Simulation summary

According to r2SCAN+rVV10, Ba₄Bi₂Pt (space group I-42d) has a shear modulus of 13 GPa and a Young's modulus of 35 GPa.

According to DFT (r2SCAN), LiCuSb (space group P-6m2) has an energy of formation of -0.34 eV/atom.

According to hybrid DFT (HSE06), half-Heusler ScNiSb (space group F-43m) has a theoretical least direct gap of 1.56 eV, a density of 6.70 g/cm³ and an energy above competing phases of -300 meV/atom.

At the DFT (r2SCAN) level, monoclinic KLuO₈W₂ shows a density of 7.64 g/cm³, an energy above competing phases of -43 meV/atom and a cohesive energy of 6.41 eV/atom.

At the DFT (r2SCAN) level, HIr₃Sc (space group Pm-3m) shows a density of 16.52 g/cm³, an energy above competing phases of 98 meV/atom, a cohesive energy of 6.04 eV/atom and a states at Fermi level of 0.60 per eV per atom.

At the Boltzmann equation in r2SCAN level, CdZnTeS (space group Cc) shows a share of the lattice thermal conductivity that is tunnelling between modes at 300 K by the Boltzmann equation in r2SCAN of 1.09 %, a ratio of the best direction's lattice thermal conductivity to the worst's at 300 K by the Boltzmann equation in r2SCAN of 1.10, a lattice thermal conductivity in its worst direction at 300 K by the Boltzmann equation in r2SCAN of 5.91 W/(m K), a mean width of the phonons, as a share of their frequency, at 300 K by the Boltzmann equation in r2SCAN of 1.11 % and a mean lattice thermal conductivity in r2SCAN at 300 K of 6.2 W/(m K).

According to derived from AMSET without the carriers' screening of phonons (r2SCAN's bands fitted to HSE06's, with spin-orbit coupling), and from the phonons' Boltzmann equation (r2SCAN), HgSe₂Zn (space group I-42d) has a peak figure of merit with electrons at 900 K for the lattice scaled from 300 K of 0.73.

At the r2SCAN with independent particles and HSE06's gap, at 589 nm level, Cs2AuPO4 (space group C2/m) (gap: HSE06, wavelength: 589, thickness: 500) shows a refractive index at 589 nm, if that lies below the direct gap of 1.83 and a birefringence at 589 nm, if that lies below the direct gap of 0.306.

According to hybrid DFT (HSE06), AuBaPrS₃ (space group Cmcm) (remark: 4f levels left out) has a theoretical band gap of 2.30 eV.

According to r2SCAN+rVV10, Cd₂Mg₂SeTe₃ (space group C2) has a volume of 32.1 Å³/atom.

At the DFT-PBEsol level, B₆Be₁₂Si (space group P3m1) shows a density of 2.24 g/cm³ and a states at Fermi level of 0.12 per eV per atom.

At the DFT (r2SCAN) level, Sc6O5 (space group C2/m) shows a spread of the superconducting gap over the Fermi surface in r2SCAN of 29 %, a coherence length without defects of 27 nm, a London penetration depth without defects in r2SCAN of 83 nm, a product of λ and the phonons' mean square energy in r2SCAN of 740 meV² and a logarithmic mean energy of the phonons that couple in r2SCAN of 26.5 meV.

According to DFT (r2SCAN), stannite Cu₂GeHgS₄ has an energy of formation of -0.38 eV/atom.

At the r2SCAN+rVV10 level, F₅MoNO₂ (space group P1) shows a density of 3.25 g/cm³, an energy above competing phases of 26 meV/atom and a cohesive energy of 4.29 eV/atom.

According to rev-vdW-DF2, In2Sb2Te3 (space group R-3m) has a density of 6.55 g/cm³, an energy above competing phases of 1 meV/atom and a states at Fermi level of 0.26 per eV per atom.

At the r2SCAN+rVV10 level, the (100) surface of LiAgAl2Se4 (space group I-4) shows a surface energy of 0.74 J/m2.

At the DFT (r2SCAN) level, the (001) surface of TiNi11Be8 (space group P4/mmm) (no spin) shows a surface energy of 2.78 J/m2.

According to r2SCAN+U+rVV10, Nb₂O₆V (space group P4₂/mnm) has an energy of formation of -2.86 eV/atom.

According to DFT (r2SCAN), the (111) face of MoSi₂ (space group Fddd) has a surface energy of 1.99 J/m2.

Experiment gives AlH3 (R-3c) a density of 1.48 g/cm³ and a cohesive energy of 2.67 eV per atom. At the DFT (r2SCAN) level, α-alane (AlH₃) shows a density of 1.49 g/cm³, an energy above competing phases of -68 meV/atom and a cohesive energy of 2.72 eV/atom.

At the a learned potential, at 300 K with vibrations, on a structure that the potential relaxed and DFT didn't level, PmPd7As2 (space group Fm-3m) shows a volume at 300 K with vibrations by a learned potential of 16.44 Å³ per atom.

At the strained cells' levels (r2SCAN, without spin-orbit coupling) level, BaBi₄Cu₃LaTh (space group Cc) (temperature: 300, bands: hse06, carriers: holes, doping: 19) shows a holes' deformation potential of 1.0 eV.

At the r2SCAN+rVV10 level, the (110) face of Cu₅SnTh (space group Pnma) shows a work function of 3.93 eV.

According to DFT (r2SCAN), the (11-20) face of C₃Si₂Ti (space group R3m) has an ionization energy of 5.19 eV.